DFT results

ordered InAl₀.₅Ga₀.₅O₃ in No. 146
functional: DFT-r2SCAN
calculated band gap E_g: 2.48 eV

Pd₃PtTe₄(101̄0) surface in No. 164, film thickness 7.2 Å
functional: DFT-PBE
calculated band gap E_g: 0.00 eV

Cu2InAlO4 in C2/m, (010) surface, 4.6 Å film
functional: DFT-PBE
calculated band gap E_g: 0.38 eV

cubic sodium selenoantimonate(001) surface, film thickness 7.4 Å
functional: DFT-PBEsol
calculated band gap E_g: 1.59 eV